Within hybrid DFT (HSE06), the (Re_W–Vac_W) defect complex in 2H-tungsten disulfide (P63/mmc) (remark: the donor level of Re_W is probably too deep) is found to have a complex binding energy for Re_W^+ + Vac_W^- -> (Re_W-Vac_W)^0 (positive if bound) of 0.53 eV, a complex binding energy for Re_W^+ + Vac_W^2- -> (Re_W-Vac_W)^- (positive if bound) of 1.21 eV and a complex binding energy for Re_W^0 + Vac_W^2- -> (Re_W-Vac_W)^2- (positive if bound) of 1.35 eV.
Within r²SCAN with HSE06 band edges, the Tb_Ga defect in cubic ordered GaSb0.125As0.875 (F-43m) (16e site at (0.62, 0.62, 0.62), most favorable growth conditions for the defect) is found to have an E_form (EF at midgap) of 2.07 eV.
Within r²SCAN+U, a (010) slab of triclinic barium neodymium molybdenum oxide (Ba2NdMoO6) (P-1) (top layer a half-occupied layer of Nd, then BaO2) (remark: The ionisation energy lies outside the usual range, so it may be wrong; 4f levels left out) is found to have a depth of empty surface states below the conduction band minimum of 0.22 eV and a tensile surface stress τ averaged over in-plane directions of 0.6 N/m.
Within DFT (r2SCAN), a (100) slab of orthorhombic BaNO3Cl (Pnma) (top layer O, then a half-occupied layer of N, 2 O, Cl and Ba, from the bulk band edges) is found to have an E_vac − E_CBM of 4.68 eV.